First-principles data

With r2SCAN, we obtain for Li interstitial at the c-screw threading dislocation of GaN [P6_3mc] (pure screw, b = [0001] along its own line, minimum-energy core found, single defect in a cell 10.4 Å long along the line) (remark: this method missed its lab check in Si) a binding energy to the dislocation (positive = attractive) at a Fermi level 1.02 eV above the VBM of 1.01 eV and a binding energy to the dislocation (positive = attractive) at a Fermi level 2.25 eV above the VBM of 2.16 eV.
Calculations on Sb on W's site at the 1/2⟨111⟩ 71° mixed dislocation in W [Im-3m] (Burgers vector 1/2⟨111⟩, line along ⟨111⟩, glide plane (110), one defect per 8.2 Å of line) with r2SCAN on PBEsol geometries (remark: this method missed its lab check) yield a segregation energy to the dislocation, sign chosen so that positive means attraction of 1.52 eV.
Calculations on P_Si at the perfect screw dislocation in SiC [F-43m] (Burgers vector 1/2⟨110⟩, line along ⟨110⟩, core structure: glide set, reconstructed with a double period, one defect per 12.3 Å of line) with r2SCAN (remark: this method missed its lab check in Si) yield a segregation energy to the dislocation for charge state +1, sign chosen so that positive means attraction of 0.54 eV.
With r2SCAN, we obtain for the gallium vacancy in the core of the 30° Ga-core Shockley partial in GaAs [F-43m] (Burgers vector 1/6⟨112⟩, line along ⟨110⟩, glide plane (111), core structure: glide set, with its core atoms paired along the line, one defect per 16.0 Å of line) (remark: this method missed its lab check in Si) a segregation energy to the dislocation for charge state 0, sign chosen so that positive means attraction of 1.95 eV.